DFT results

formula & symmetry & system & functional & result \\
\hline
ordered Ga$_{0.25}$Al$_{0.75}$P & P$\bar{4}$3m & vanadium-for-gallium substitution, under the most favorable growth conditions for the defect & r2SCAN with HSE06 band edges & E$_f$(q = +2, E$_F$ = E$_{VBM}$) 1.33 eV; E$_f$(q = +1, E$_F$ = E$_{VBM}$) 1.24 eV; E$_f$(q = 0, E$_F$ = E$_{VBM}$) 1.58 eV; E$_f$(q = -1, E$_F$ = E$_{VBM}$) 3.63 eV; E$_f$(q = -2, E$_F$ = E$_{VBM}$) 6.61 eV \\
PtN2S2 & C2/m & C on N's site, in equilibrium with the phases into which the crystal would decompose & r2SCAN+rVV10 with HSE06 band edges & E$_f$(q = +1, E$_F$ = E$_{VBM}$) 1.49 eV; E$_f$(q = 0, E$_F$ = E$_{VBM}$) 2.98 eV; E$_f$(q = -1, E$_F$ = E$_{VBM}$) 4.93 eV \\